| Formula | Case | Method | Remark | E_ads of the molecule (negative = bound) [eV] |
|---|---|---|---|---|
| amorphous SiO2 film surface with an areal OH density of 4.1/nm² | bis(tert-butylimido)bis(dimethylamido)molybdenum adsorbed on a full inhibitor layer of (dimethylamino)trimethylsilane (bound by SiMe3(NMe2) + H* → SiC3H9* + C2H7N; 2.8 per nm²), less one molecule per cell,, 1.45 nm² surface unit cell | ωB97M-V//r2SCAN+rVV10 | not checked against measurements; one patch of a glass that a learned potential made; the slab has a lower form | -0.86 |
| bare Cu(100) surface | HfCl4 adsorbed on a full inhibitor layer of aniline (bound by aniline → C6H6N* + ½ H2; 3.9 per nm²), less one molecule per cell,, 1.01 nm² surface unit cell | rev-vdW-DF2//r2SCAN+rVV10 | not checked against measurements; the inhibitors move aside, over an unknown barrier | -1.52 |
| bare Ru(0001) | bis(ethylcyclopentadienyl)ruthenium adsorbed on a full inhibitor layer of HCOOH (bound by HCOOH → CHO2* + ½ H2; 7.6 per nm²), less one molecule per cell,, 1.57 nm² cell | rev-vdW-DF2//r2SCAN+rVV10 | not checked against measurements | -0.74 |
| bare Mo(110) surface | trimethylindium adsorbed on a full inhibitor layer of aniline (bound by aniline → C6H6N* + ½ H2; 2.6 per nm²), less one molecule per cell,, 1.54 nm² surface unit cell | rev-vdW-DF2//r2SCAN+rVV10 | not checked against measurements | -1.87 |
| bare W(110) surface | MoF6 adsorbed on a full inhibitor layer of pyridine (bound by pyridine → C5H4N* + ½ H2; 4.7 per nm²), less one molecule per cell,, 1.48 nm² surface unit cell | optB88-vdW//r2SCAN+rVV10 | not checked against measurements; it binds more strongly between the inhibitors; the adsorbed precursor is ionized, so this holds only at about one per cell | -1.93 |
| amorphous Al2O3 film surface with an areal OH density of 7.2/nm² | bis(ethylbenzene)molybdenum adsorbed on a full inhibitor layer of bis(dimethylamino)dimethylsilane (bound by SiMe2(NMe2)2 + H* → SiC4H12N* + C2H7N; 1.8 per nm²), 1.11 nm² surface unit cell | r2SCAN+rVV10 | not checked against measurements; crowded by its periodic images; one patch of a glass that a learned potential made; the slab has a lower form | -0.83 |
| bare TiN(100) | MoCl5 adsorbed on a full inhibitor layer of 1,2,4-triazole (bound by triazole → C2H2N3* + ½ H2; 5.6 per nm²), 1.78 nm² cell | r2SCAN+rVV10 | not checked against measurements | -1.31 |
| a-Si3N4 with 4.3 NH2/nm² and 4.3 NH/nm² | pyrrole adsorbed, 1.16 nm² surface unit cell | rev-vdW-DF2//r2SCAN+rVV10 | not checked against measurements; one patch of a glass that a learned potential made; the slab has a lower form | -0.72 |
| amorphous HfO2 film surface with an areal OH density of 6.7/nm² | (benzene)(1,3-cyclohexadiene)ruthenium adsorbed, 1.19 nm² surface unit cell | optB88-vdW//r2SCAN+rVV10 | not checked against measurements; one patch of a glass that a learned potential made | -1.34 |
| 2×1-reconstructed Si(100) with both atoms of each dimer terminated by one Cl apiece | (tert-butyl)phosphine adsorbed, 1.18 nm² surface unit cell | ωB97M-V//r2SCAN+rVV10 | not checked against measurements | -0.33 |
| clean TiSi2(001) with the C54 structure | MoCl5 adsorbed on a full inhibitor layer of acetic acid (bound by AcOH → C2H3O2* + H*; 3.2 per nm²), 1.57 nm² surface unit cell | rev-vdW-DF2//r2SCAN+rVV10 | not checked against measurements; includes a rearrangement of the surface; the slab has a lower form | -1.58 |
| amorphous Ta2O5 film surface with an areal OH density of 4.7/nm² | H2O adsorbed on a full inhibitor layer of acetylacetone (enol) (bound by Hacac + OH* → C5H7O2* + H2O; 3.1 per nm²), 1.27 nm² surface unit cell | r2SCAN+rVV10 | this method missed its lab check on layers' densities and losses; one patch of a glass that a learned potential made; the slab has a lower form | -0.56 |